Calculated properties

Formula & Space group & Case & Theory & Result \\
\hline
NiPtFe$_{2}$ & #10 & uniaxial strain ∥ [010]: +3% & LDA & magnetic moment per atom 1.6 Bohr magnetons per atom \\
TiZr2O6 & P-3m1 & - & r²SCAN & formation energy -3.5 eV/atom \\